Q: What does r2SCAN+rVV10 give for the etch step *OH + *OH → *O + H2O(g) (H2O forming from OH and a neighbouring OH; once the site has reacted with 2 HBr) on clean alpha-Al₂O₃ (11̄02) (lateral cell size: 1.22 nm²) (remark: the initial surface may have a lower form)?
A: The highest occupied level of the slab (before the step, relative to vacuum) is -7.41 eV and the lowest unoccupied level of the slab (before the step, relative to vacuum) is -2.73 eV.

Task: estimate the r2SCAN+rVV10 result for Zn-Si co-doped h-BN-like GaN (8.33% Zn, 8.33% Si of cation sites), constrained to be planar (in-plane lattice fixed to that of wurtzite (0001) at -2% biaxial strain, one Ga₄₀Zn₄Si₄N₄₈ special quasirandom structure) (remark: not checked against measurements).
Answer: energy relative to the wurtzite film 651.4 meV per formula unit

Q: What does r2SCAN+rVV10 give for the reaction As-Se + HF → As-F + H-Se of one molecule with one As-Se bond in a-As₂Se₃ (one 2.41 Å bond taken as typical, in a 94° As–Se–As linkage with 3 Se on the attacked As and 2 As on the leaving-group Se, once the product has formed) (remark: a learned potential made the glass)?
A: The Bader charge of the attacked As is 0.92 e, the Bader charge of the leaving Se is -0.13 e, the Bader charge of the molecule's F is -0.72 e and the Bader charge of the transferred H is -0.02 e.

Task: estimate the RPBE//rev-vdW-DF2 result for Sc(Me-amd)3 adsorbed on Al/Sc-terminated Al3Sc(111) precovered with 3.4 C2H5 per nm² (2.03 nm² cell, Me-amd: N,N'-dimethylacetamidinate) (remark: the same calculation in rev-vdW-DF2 missed its lab check on clean surfaces).
Answer: adsorption energy (negative if bound) 2.59 eV and change in adsorption energy from the clean surface (positive if weaker) 2.35 eV

Q: What does rev-vdW-DF2 give for the SiH₄* → SiH₃* + H* step on Ni/Si-terminated NiSi(111) carrying 1.3 preadsorbed N,N'-diisopropylacetamidinate (iPr-amd) ligands per nm² (1.54 nm² cell, iPr-amd: N,N'-diisopropylacetamidinate) (remark: not checked against measurements; an adsorbed state may be short-lived)?
A: The reaction energy (each species adsorbed separately) is -1.00 eV.

Task: estimate the rev-vdW-DF2 result for the reaction CH3CH2OH* → CH3CHOH* + H* on Rh(111) precovered with 2.5 Me-amd per nm² (1.57 nm² cell, Me-amd: N,N'-dimethylacetamidinate) (remark: this method missed its lab check on clean surfaces' barriers).
Answer: activation barrier from the adsorbed reactant 0.79 eV and reverse activation barrier from the separately adsorbed products 0.80 eV

Q: What does rev-vdW-DF2//r2SCAN+rVV10 give for the reaction N-H* + Sb(NMe2)3 → N-Sb(NMe2)2* + HNMe2 (first ligand exchange) on β-Si₃N₄(0001), surface coverage 6.0 NH₂ nm⁻² and 6.0 NH nm⁻² (1.50 nm² simulation cell) (remark: not checked against measurements)?
A: The adsorption energy before reaction (negative if bound) is -0.53 eV, the reaction energy (from the separated reactants to the separated products) is -0.42 eV, the reaction energy (from the separated reactants to the separated products, at the best site found) is -0.48 eV and the reaction energy (from the separated reactants to the adsorbed products, before desorption) is -0.05 eV.

Q: What does rev-vdW-DF2 give for the reaction Ru(EtCp)(dmpd)* → Ru(EtCp)* + dmpd* on Ru(10-15) precovered with 5.9 CO per nm² (1.69 nm² cell, dmpd: 2,4-dimethylpentadienyl) (remark: this method missed its lab check on clean surfaces' barriers; the barrier may be too high, as the path starts above the reactants' lowest state; any barrier to entering the layer is left out; only an estimate, as no saddle converged)?
A: The energy of the transition state relative to the gas-phase reactant is -3.26 eV.

Q: What does LAK on r2SCAN geometries give for an O atom (bonded to 1 In and 2 Ga at 1.81 to 2.21 Å) in amorphous In-Ga-O with In:Ga = 1:2 (no defects, quench #3) (remark: such values missed their lab check; a learned potential made the glass)?
A: The quadrupole coupling C_Q of ¹⁷O is -4.44 MHz.

Q: What does r2SCAN give for decohesion at a (111) layer of aluminum atoms substituting for copper in copper [Fm3̄m, No. 225] (Γ_Al = 6.03 nm⁻² (1 per 3 primitive 2D cells), cell charge q = 0, cleaved between atomic planes spaced by 2.06 Å)?
A: The rigid separation energy (rigidly separated, far apart) is 2.911 J/m².

Task: estimate the PBEsol ΔSCF on HSE06+D3(BJ) geometries result for an O atom (bonded to 1 O at 1.44 Å and 3 Hf at 2.30 to 2.32 Å; 1.4 Å from the defect's centre; 3.2 Å into the amorphous HfO2 from the interface) at an O dangling bond (backed by one Hf) (charge +1; 2.5 Å into the amorphous HfO2 from the interface) in a stack of amorphous HfO2 on monolayer WS2 (remark: atoms' shifts narrowly missed their lab check; one small model of the interface; atoms move off their sites).
Answer: core-level O 1s binding-energy shift (relative to the mean line inside the amorphous HfO2 without the defect) 2.61 eV, initial-state part of the O 1s shift (relative to the mean line inside the amorphous HfO2 without the defect) 2.58 eV and final-state (screening) part of the O 1s shift (relative to the mean line inside the amorphous HfO2 without the defect) 0.03 eV

Task: estimate the rev-vdW-DF2//r2SCAN+rVV10 result for RuCp2 adsorbed on α-cristobalite SiO2(101) with 4.9 NH2 per nm² (coverage 0.61 per nm², intact) (remark: not checked against measurements; the surface is metastable, as it has a lower form).
Answer: adsorption energy (negative if bound) -0.66 eV

Q: What does ωB97X-D3(BJ) give for the transition state of the gas-phase protolysis TaF4I + HI → TaF3I2 + HF (singlet path)?
A: The magnitude of the imaginary frequency is 812 cm-1 and the total Hirshfeld charge on the first reactant's atoms is -0.09 e.

Task: estimate the r2SCAN result for an In atom (bonded to 6 O; 3.92 Å from the defect) at an O vacancy (charge +2; the missing O was bonded to 2 In and 1 Zn; nearest metals In at 2.1 Å, Zn at 2.2 Å, In at 2.3 Å, Zn at 2.6 Å and Zn at 3.2 Å) in amorphous In-Zn-O with In:Zn = 1:2 (remark: such values missed their lab check, which had only other elements; a learned potential made the glass).
Answer: quadrupole coupling C_Q of ¹¹⁵In 202 MHz and field-gradient asymmetry η 0.66

Q: What does r2SCAN give for substitutional In on the W site in amorphous Ta₄₀W₃₅Si₂₅ (arithmetic mean over sites) (remark: not checked against measurements; a learned potential made the glass; only 1 site gave a value; sites were chosen for an easy hop of the host's atom)?
A: The binding energy to a neighbouring W vacancy (positive if they attract) is 0.09 eV, the barrier to hop into a neighbouring W vacancy is 1.07 eV and the activation energy of the vacancy hop relative to W's own (barrier difference less binding) is -1.79 eV.

Q: What does ωB97X-D3(BJ) give for the association complex formed by TiH₃Cl and BH₃ in the gas phase before they exchange ligands to yield TiH₄ and BH₂Cl (total electron spin 0)?
A: The B-Cl distance (bond that the reaction forms) is 3.83 Å and the B-Cl Mayer bond order (bond that the reaction forms) is 0.00.

Task: estimate the r2SCAN result for a Zn atom (bonded to 4 O; 3.09 Å from the defect) at interstitial H (charge +1; as a hydroxyl; nearest metals Zn at 2.4 Å, Zn at 2.4 Å, Zn at 2.5 Å, In at 2.8 Å and Ga at 2.8 Å) in amorphous In-Ga-Zn oxide (In:Ga:Zn = 1:3:6) (remark: not checked against measurements; a learned potential made the glass; includes a lasting rearrangement of the glass; without the cell's charged background, about 0.2 eV higher per unit of positive charge; with the core hole its sign may differ).
Answer: initial-state Zn 1s binding-energy shift (relative to its element's mean in the defect-free film) 0.27 eV and initial-state Zn 1s binding-energy shift (relative to the same atom without the defect) 0.14 eV

Task: estimate the rev-vdW-DF2 result for the band of the symmetric C-H stretch of CH2 bonded to C and Si (one mode per cell) at the reacting site after the step O-H* + Si(nPr)Cl3 → O-Si(nPr)Cl2* + HCl on HfO₂(1̄11) (monoclinic, hydroxylated, terminal OH 2.3/nm², bridging OH 2.3/nm²) (slab model with a cell area of 1.3 nm²) (remark: the product may have lower forms).
Answer: mean length of the stretching bonds 1.106 Å

Q: What does r2SCAN ΔSCF on HSE06 geometries give for an O atom (bonded to 1 Zn at 1.99 Å and 2 In at 2.04 Å; 3.5 Å from the defect's centre; 1.2 Å into the amorphous InGaZnO4 from the interface) at an O vacancy with added H (charge +1; 1.3 Å into the amorphous SiO2 from the interface) in a stack of amorphous SiO₂/amorphous InGaZnO₄ heterostructure (remark: atoms' shifts narrowly missed their lab check; one small model of the interface; includes a wider rearrangement of the stack; atoms move off their sites; the passivant doesn't stay bonded at the defect; a lower structure may be missing)?
A: The core-level O 1s binding-energy shift (relative to the same atom without the defect) is 0.07 eV.

Task: estimate the HSE06 result for a Si atom (bonded to 1 H at 1.48 Å, 2 Si at 2.32 to 2.33 Å and 1 Ge at 2.38 Å; bonded to the added H; 1.6 Å into the Si0.75Ge0.25 from the Si0.75Ge0.25/SiO2 interface at the channel's upper face) at a Si vacancy with added 2 H (charge -1; spin moment 1 μB; 2.5 Å into the Si0.75Ge0.25 from the Si0.75Ge0.25/SiO2 interface at the channel's upper face) in a stack of HfO₂/SiO₂ on Si₀.₇₅Ge₀.₂₅(001) pseudomorphically strained to Si (remark: one small model of the interface; the alloy is an ordered stand-in).
Answer: intrinsic-atomic-orbital (IAO) charge of Si (ground state) 0.04 e

Q: What does r2SCAN+rVV10 on rescaled PBEsol geometries give for the surface step with line direction [0001] on the (101̄0) plane of cobalt [P6₃/mmc, No. 194] (vicinal surface: (21̄1̄0), unreconstructed, step height: one layer, terrace width: 3.7 Å, terrace termination: short d12, edge termination: lowest PBEsol energy, min. CN: 7 (Co)) (remark: this method missed its lab check)?
A: The step formation energy per period is 499 meV and the step formation energy per length is 124.5 meV/Å.

Q: What does r2SCAN on HSE06 geometries give for C-site B complexed with Si-site B (BC–BSi) in 3C-silicon carbide [F4̄3m, No. 216] (3C polytype, charge -1, spin 1/2, about C3v symmetry, nucleus: Si with 4 C at 1.88 to 1.89 Å, 4.79 Å from the atom with the most spin, mean of 3 alike)?
A: The net spin on the atom (in its Voronoi cell) is 0.003 electrons.

Task: estimate the LAK on r2SCAN geometries result for an O atom (bonded to 1 In and 2 Ga at 1.82 to 2.12 Å) in amorphous In-Ga-Zn oxide (In:Ga:Zn = 2:3:1) (defect-free, quenched sample 5) (remark: such values missed their lab check; a learned potential made the glass).
Answer: quadrupole coupling C_Q of ¹⁷O 4.95 MHz

Task: estimate the rev-vdW-DF2 on r2SCAN+rVV10 geometries result for the reaction Sn-O + H2O → Sn-OH + H-O of one molecule with one Sn-O bond in a-SnO₂ (for one representative 2.22 Å Sn–O bond, attacked Sn coordinated by 7 O, leaving O by 3 Sn, at 113° and 139° to the breaking bond) (remark: the same calculation in r2SCAN+rVV10 missed its lab check on reaction energies; a learned potential made the glass; other bonds change too; the search is unsure in glasses with a metal; the attacked bond doesn't fully break).
Answer: reaction energy (from the free gas and the empty glass, negative if favourable) 0.89 eV

Task: estimate the RPBE on r2SCAN+rVV10 geometries result for a short-circuited metal-insulator-metal stack (metal: W(110), insulator: wurtzite Al₀.₆₇Sc₀.₃₃N(0001)) (8 cation planes thick, ordered alloy with zigzag chains of the rarer cation, bcc W strained to fit the film, abrupt single-domain model, with 1/3 N added for each outermost cation at its top interface) (remark: not checked against measurements; such voltages were far off in lab checks, mostly with the wrong sign).
Answer: built-in voltage (top electron barrier minus bottom, at zero displacement field) 0.17 V

Q: What does HSE06 on r2SCAN+rVV10 geometries give for wurtzite Al₀.₇₅Sc₀.₂₅N co-doped with Mg (4.17% of cation sites) and Hf (4.17% of cation sites) (zero external stress, single Al₃₂Sc₁₂Hf₂Mg₂N₄₈ SQS cell, concerted ferroelectric switching via layered hexagonal geometry) (remark: not checked against measurements)?
A: The switching barrier is 85.4 meV per formula unit.

Task: estimate the r2SCAN+rVV10 result for the reaction HF(g) → HF(surface, split or whole) on GaN (101̄0) slab, F-capped at every top Ga and H-capped at every top N, with 8.1 HF/nm² adsorbed (in-plane supercell area: 0.99 nm2) (remark: not checked against measurements; a rebuilt layer, which a real surface needn't reach).
Answer: mean reaction energy (from zero up to this coverage) -0.87 eV and mean reaction energy (from 6.1 per nm² up to this coverage) -0.90 eV

Task: estimate the r2SCAN result for vacancy-mediated migration of Be in RuTi [Pm3̄m, No. 221] (substitutional on the Ti site, paired with V_Ti).
Answer: Bader charge of Be (in the lowest state) 1.29 e, magnetic moment of Be (in the lowest state) 0 μB, relaxation volume (in the lowest state) -12.2 Å³, shortest Be-Ru distance (in the lowest state) 2.64 Å and shortest Be-Ti distance (in the lowest state) 2.97 Å

Task: estimate the PBEsol result for the band of the rock of CH3 bonded to N (mixed with the antisymmetric deformation of CH3 bonded to N; the highest in wavenumber of 3 such; one mode per cell) at the reacting site after the step Si-H* + Mo(NtBu)2(NMe2)2 → Si-Mo(NtBu)2(NMe2)* + HNMe2 on Si(100)-(2×1), with one H on each dimer atom (1.2 nm² cell) (remark: not checked against measurements; the product may have lower forms).
Answer: infrared intensity (per cell, field normal to the surface) 0.0 km/mol

Q: What does r2SCAN+rVV10 give for a free-standing (111) film of 6 cation layers cut from polar orthorhombic (Pca21) Hf0.5Zr0.5O2 (polar axis c, Hf and Zr in alternate planes, with 1 × (OH⁻ added on the positive face and H⁺ added on the negative face), doped with 2 N for O and 1 O vacancy per 45 Å² cell, dopants in the outermost cation layer at the polarization's negative face) (remark: this method missed its lab check; includes a lasting rearrangement of the host)?
A: The segregation energy from the film's middle (negative if favorable) is -0.774 eV per N.

Task: estimate the non-spin-polarized r2SCAN+rVV10//rev-vdW-DF2 in VASP result for the reaction N2* → 2 N* on η2-CuAl(001) (remark: the same calculation in rev-vdW-DF2 missed its lab check; these minima needn't be the lowest).
Answer: forward barrier from the local minimum just before the transition state 1.071 eV and reverse barrier from the local minimum just after the transition state 2.257 eV

Task: estimate the r2SCAN result for a Ga atom (with a share of the trapped electrons; neighbours O at 1.90, 1.92 and 1.93 Å; nearest metal Zn at 2.49 Å; 1.69 Å from the defect) at an O vacancy (charge 0; the missing O was bonded to 2 Ga and 1 Zn; nearest metals Zn at 1.6 Å, Ga at 1.7 Å, Ga at 2.3 Å, Ga at 2.8 Å and Zn at 3.7 Å) in amorphous oxide with a metal composition of In:Ga:Zn = 1:2:1 (remark: not checked against measurements; a learned potential made the glass; with the core hole its sign may differ).
Answer: initial-state Ga 1s binding-energy shift (relative to its element's mean in the defect-free film) -0.21 eV and initial-state Ga 1s binding-energy shift (relative to the same atom without the defect) -0.24 eV